Computed values

## VW3Se8 [Pmm2]
PBEsol+DMFT results
largest local d moment surviving at long times in the paramagnet: 0.395 μB
largest instantaneous d-electron local moment: 1.852 μB
QP mass enhancement: 1.256

## Ti4Co2AuIn4 [P2/m]
PBEsol+DMFT results
largest local d moment surviving at long times in the paramagnet: 0.210 μB
largest instantaneous d-electron local moment: 1.654 μB
QP mass enhancement: 1.236

## Pt5NiAs [P4/mmm]
PBEsol+DMFT results
largest local d moment surviving at long times in the paramagnet: 0.595 μB
largest instantaneous d-electron local moment: 1.070 μB
QP mass enhancement: 1.508

## LaV2B2 [I4/mmm]
PBEsol+DMFT results
largest local d moment surviving at long times in the paramagnet: 0.251 μB
largest instantaneous d-electron local moment: 1.812 μB
QP mass enhancement: 1.202

## Mo2VCr2N5 [R3m]
PBEsol+DMFT results
largest local d moment surviving at long times in the paramagnet: 2.607 μB
largest instantaneous d-electron local moment: 2.888 μB

## Ca2RuZnO6 [I4/m]
PBEsol+DMFT results
largest local d moment surviving at long times in the paramagnet: 1.522 μB
largest instantaneous d-electron local moment: 2.125 μB

## Ru2CoPt4Ag [P4/mmm]
PBEsol+DMFT results
largest local d moment surviving at long times in the paramagnet: 1.376 μB
largest instantaneous d-electron local moment: 1.861 μB
QP mass enhancement: 2.035

## PbRu2S6 [P-31m], at 2 GPa
PBEsol+DMFT results
largest local d moment surviving at long times in the paramagnet: 0.000 μB
largest instantaneous d-electron local moment: 1.373 μB

## ruthenium oxide [C2/m], (001) biaxial strain, ε = -0.5%
PBEsol+DMFT results
largest local d moment surviving at long times in the paramagnet: 0.662 μB
largest instantaneous d-electron local moment: 1.730 μB
QP mass enhancement: 1.609

## CuS2C2O6F6 [P-1]
PBEsol+DMFT results
largest local d moment surviving at long times in the paramagnet: 0.953 μB
largest instantaneous d-electron local moment: 0.982 μB

## Sc2Ti6N [Fm-3m], under uniaxial strain of -3% in the [001] direction
PBEsol+DMFT results
largest local d moment surviving at long times in the paramagnet: 0.236 μB
largest instantaneous d-electron local moment: 1.677 μB
QP mass enhancement: 1.243

## CoPd4Zn [P4/mmm]
PBEsol+DMFT results
largest local d moment surviving at long times in the paramagnet: 1.885 μB
largest instantaneous d-electron local moment: 1.986 μB

## TiWMoCo [Imm2], under uniaxial strain of -0.5% in the [010] direction
PBEsol+DMFT results
largest local d moment surviving at long times in the paramagnet: 0.451 μB
largest instantaneous d-electron local moment: 1.728 μB
QP mass enhancement: 1.398

## Ba2PtFeZn6 [Fm-3m]
PBEsol+DMFT results
largest local d moment surviving at long times in the paramagnet: 0.254 μB
largest instantaneous d-electron local moment: 1.666 μB
QP mass enhancement: 1.125

## NbWS2Se2 [P-3m1]
PBEsol+DMFT results
largest local d moment surviving at long times in the paramagnet: 0.233 μB
largest instantaneous d-electron local moment: 1.700 μB
QP mass enhancement: 1.143

## ordered Ba0.5Sr0.5Fe2O4 [P-31m]
PBEsol+DMFT results
remark: not the ground state
largest local d moment surviving at long times in the paramagnet: 4.650 μB
largest instantaneous d-electron local moment: 4.681 μB

## Ni3Au3Ga2 [Pmmm]
PBEsol+DMFT results
largest local d moment surviving at long times in the paramagnet: 0.082 μB
largest instantaneous d-electron local moment: 0.983 μB
QP mass enhancement: 1.360

## MnFe4PdPt2 [Pmmm], on the lattice of MnFe4PdNi2
PBEsol+DMFT results
largest local d moment surviving at long times in the paramagnet: 2.352 μB
largest instantaneous d-electron local moment: 2.945 μB

## Ni4AgCu [Amm2]
PBEsol+DMFT results
largest local d moment surviving at long times in the paramagnet: 0.387 μB
largest instantaneous d-electron local moment: 1.022 μB
QP mass enhancement: 2.558

## NbRuCoIr [F-43m]
PBEsol+DMFT results
largest local d moment surviving at long times in the paramagnet: 0.859 μB
largest instantaneous d-electron local moment: 1.729 μB
QP mass enhancement: 1.719

## K2MnI6 [Fm-3m]
PBEsol+DMFT results
largest local d moment surviving at long times in the paramagnet: 3.769 μB
largest instantaneous d-electron local moment: 3.934 μB

## CoFe3Ni4 [P4/mmm], [100]–[001] shear strain: +4.5%
PBEsol+DMFT results
largest local d moment surviving at long times in the paramagnet: 2.113 μB
largest instantaneous d-electron local moment: 2.530 μB

## MoSi [P213]
PBEsol+DMFT results
largest local d moment surviving at long times in the paramagnet: 0.119 μB
largest instantaneous d-electron local moment: 1.743 μB
QP mass enhancement: 1.122

## CoIrGe2 [P21], under uniaxial strain of -0.8% in the [001] direction
PBEsol+DMFT results
largest local d moment surviving at long times in the paramagnet: 0.143 μB
largest instantaneous d-electron local moment: 1.367 μB
QP mass enhancement: 1.268